Calculated properties

Crystal  Space group  System  Theory  Remark  Result
In2PAs  No. 156  neutral arsenic vacancy (V_As) (site 1 of 4), supercell size: 48 atoms, reference: pure elements  HSE06  doubtful: it includes the strain energy of another functional's geometry  E_form 2.99 eV
Ag5SnSe6  No. 12  neutral silver vacancy (V_Ag) (site 1 of 3), supercell size: 36 atoms, reference: pure elements  r2SCAN+rVV10  -  E_form 0.62 eV
Ti6CSb2  No. 225  (111) face, 19.1 Å thin film  LDA  -  DOS near EF (about ±0.2 eV) 1.103 states/eV per atom
TiPd12Sn3  No. 123  neutral tin antisite on the palladium site (Sn_Pd) (site 5 of 5), supercell size: 32 atoms, reference: pure elements  PBEsol  -  E_form 0.89 eV